Simulation summary

| formula | space group | system | functional | remark | electron-phonon resistivity at 300 K [μΩ cm] |
|---|---|---|---|---|---|
| TiTaWCu | No. 216 | - | DFT-r2SCAN | - | 25.9 |
| Zr2TaCN | C2 | on the lattice of Zr2VCN | DFT-r2SCAN | - | 39.5 |
| VW | Pm-3m | - | DFT-r2SCAN | - | 7.9 |
| Ti<sub>4</sub>SiC<sub>2</sub>S | No. 187 | - | DFT-PBEsol | - | 21.5 |
| Ni<sub>2</sub>CuAl<sub>4</sub> | No. 139 | - | DFT-PBEsol | - | 7.6 |
| NbMo2 | Cmme | - | DFT-PBEsol | - | 7.3 |
| TaZrN<sub>2</sub> | No. 189 | - | DFT-r2SCAN | - | 31.0 |
| Ti<sub>2</sub>WGe<sub>2</sub>Si<sub>4</sub> | No. 21 | - | DFT-PBEsol | - | 17.2 |
| ordered Ba<sub>0.5</sub>Sr<sub>0.5</sub> | No. 221 | - | DFT-PBEsol | - | 29.9 |
| Rh<sub>3</sub>Al<sub>5</sub> | No. 99 | - | DFT-r2SCAN | - | 12.6 |
| Ir<sub>2</sub>ZnAl | No. 123 | - | DFT-PBEsol | - | 3.0 |
| Mo2GaC | P63/mmc | on the lattice of Hf2GaC | DFT-r2SCAN | doubtful | 102.2 |
| Pt<sub>2</sub>CuLi | No. 47 | - | DFT-r2SCAN | - | 11.6 |
| Ti<sub>2</sub>SnN | No. 160 | - | DFT-PBEsol | - | 21.2 |
| TiZn<sub>3</sub> | No. 194 | constrained to the ZrZn<sub>3</sub> lattice | DFT-PBEsol | - | 52.1 |
| W<sub>2</sub>Ti<sub>2</sub>Si<sub>3</sub>Ge | No. 6 | - | DFT-PBEsol | - | 18.4 |